Computed values

Task: estimate the HSE06 result for a vacancy on the Si site near the SiO2-on-4H-SiC(1-100) interface (4H-SiC region, 2.1 Å from interface no. 2, 4 C in the site's first coordination shell) (remark: one site in one model; one charge is only metastable; this method missed its lab check).
Answer: (-2/-3) charge transition level above the VBM of 4H-SiC 3.17 eV, energy of the 4H-SiC CBM above the -2/-3 transition level -0.04 eV, Fermi level above the amorphous SiO2 VBM at which charge states -2 and -3 have equal formation energy 5.67 eV and conduction band minimum of amorphous SiO2 minus the (-2/-3) charge transition level 1.80 eV